Simulation summary

PBE predicts that cadmium oxide (CdO) (Fm-3m) has an electronic DOS in a window of about ±0.2 eV centered on the Fermi energy of 0.047 states/eV per atom. PBEsol gives a (110)-oriented film of aluminum (Al) (around 7 angstroms thick, outermost aluminum swapped out for silver) an electronic DOS in a window of about ±0.2 eV centered on the Fermi energy of 0.346 states/eV per atom. PBE+D3(BJ) predicts that rock-salt lutetium monosulfide (110) (Fm-3m) (t_film = 7.5 Å) has an electronic DOS in a window of about ±0.2 eV centered on the Fermi energy of 0.455 states/eV per atom. r2SCAN gives In2AlNAs2 (Imm2) an electronic DOS in a window of about ±0.2 eV centered on the Fermi energy of 0.048 states/eV per atom. PBE gives FeB-type titanium monosilicide (010) (Pnma) (t_film = 10.9 Å) an electronic DOS in a window of about ±0.2 eV centered on the Fermi energy of 0.558 states/eV per atom. PBEsol predicts that PtCdAl2 (P-3m1) has an electronic DOS in a window of about ±0.2 eV centered on the Fermi energy of 0.515 states/eV per atom and an avg. Fermi velocity v_F of 7.369 10⁵ m/s. LDA (VWN) gives PtAu (10-10) (R-3m) (t_film = 6.6 Å) (remark: doubtful) an electronic DOS in a window of about ±0.2 eV centered on the Fermi energy of 0.893 states/eV per atom. PBE predicts that C54 titanium disilicide (001) (t_film = 8.6 Å) has an electronic DOS in a window of about ±0.2 eV centered on the Fermi energy of 0.775 states/eV per atom. PBE gives Hf2Ti2CN3 (11-20) (R-3m) (t_film = 7.8 Å) an electronic DOS in a window of about ±0.2 eV centered on the Fermi energy of 0.498 states/eV per atom. PBEsol predicts that Nb2CN (100) (Imm2) (t_film = 6.0 Å) has an electronic DOS in a window of about ±0.2 eV centered on the Fermi energy of 0.644 states/eV per atom. PBEsol predicts that Ti4CN3 (110) (P4/mmm) (t_film = 8.5 Å) has an electronic DOS in a window of about ±0.2 eV centered on the Fermi energy of 0.369 states/eV per atom. PBE gives the (111) surface of fluorite-type CoSi2 (Fm-3m) (15.5 Å film) an electronic DOS in a window of about ±0.2 eV centered on the Fermi energy of 0.469 states/eV per atom. r2SCAN predicts that CrB-type molybdenum monoboride (001) (t_film = 7.7 Å) has an electronic DOS in a window of about ±0.2 eV centered on the Fermi energy of 0.618 states/eV per atom. LDA predicts that Fe2CoPt (Immm) has an electronic DOS in a window of about ±0.2 eV centered on the Fermi energy of 1.086 states/eV per atom, an avg. Fermi velocity v_F of 2.580 10⁵ m/s, a spin polarisation in the vicinity of the Fermi level of -67.36 % and a maximum spin magnetic moment on a single atom of 2.717 Bohr magnetons. r2SCAN gives PdNiGe2 (100) (Pmn21) (t_film = 3.5 Å) an electronic DOS in a window of about ±0.2 eV centered on the Fermi energy of 0.614 states/eV per atom. PBEsol gives CsCl-type LiPb an electronic DOS in a window of about ±0.2 eV centered on the Fermi energy of 0.357 states/eV per atom and an avg. Fermi velocity v_F of 13.56 10⁵ m/s. r2SCAN+rVV10 predicts that a (100)-oriented film of W2Ga5 (around 14 angstroms thick, outermost gallium swapped out for silicon) has an electronic DOS in a window of about ±0.2 eV centered on the Fermi energy of 0.453 states/eV per atom. PBEsol gives 4H-silver (0001) (P63/mmc) (t_film = 11.8 Å) an electronic DOS in a window of about ±0.2 eV centered on the Fermi energy of 0.287 states/eV per atom. PBEsol predicts that ordered Si1.5Ge0.5C (100) (Imm2) (t_film = 4.7 Å) has an electronic DOS in a window of about ±0.2 eV centered on the Fermi energy of 0.545 states/eV per atom. r2SCAN+D3(BJ)-ATM+SOC gives a 2D sheet of 6R-tantalum disulfide (layer number N = 1) an electronic DOS in a window of about ±0.2 eV centered on the Fermi energy of 0.673 states/eV per atom. r2SCAN predicts that the (010) surface of WGeSi (Cmcm) (8.1 Å film) has an electronic DOS in a window of about ±0.2 eV centered on the Fermi energy of 0.513 states/eV per atom. PBEsol predicts that α-tantalum hemicarbide (P-3m1) has an electronic DOS in a window of about ±0.2 eV centered on the Fermi energy of 0.238 states/eV per atom and an avg. Fermi velocity v_F of 4.456 10⁵ m/s. PBEsol predicts that GeNiSi (110) (F-43m) (t_film = 7.8 Å) has an electronic DOS in a window of about ±0.2 eV centered on the Fermi energy of 0.283 states/eV per atom. r2SCAN predicts that a (100)-oriented film of TaTiSi2 (roughly 10 angstroms thick, using the ordered phase's crystallographic axes, outermost titanium atoms replaced by zirconium) has an electronic DOS in a window of about ±0.2 eV centered on the Fermi energy of 0.544 states/eV per atom.